Simulation summary

Task: estimate the r2SCAN result for Mg5Ga [Amm2, orthorhombic] (remark: metallic, and in good metals electrons carry most of the heat).
Answer: bulk-to-shear modulus ratio 2.64, v_l 5.10 km/s, v_t 2.56 km/s, Debye velocity 2.87 km/s, θ_D 309 K and minimum lattice thermal conductivity 0.74 W/(m K)

Task: estimate the r2SCAN+rVV10 result for C5H7BrO2Pd [P-1].
Answer: bulk-to-shear modulus ratio 1.81, v_l 2.85 km/s, v_t 1.61 km/s, Debye velocity 1.79 km/s, θ_D 240 K and minimum lattice thermal conductivity 0.69 W/(m K)